Calculated properties

We ran LDA on Cs2AgAuI3Cl3 in Fmm2, #42 (remark: doubtful: it includes the strain energy of another functional's geometry) and found that its energy of mixing ΔE_mix (reference states: Cs2Au2I3Cl3 and Cs2Ag2I3Cl3, both in space group Fmm2) is 9.468 meV per atom.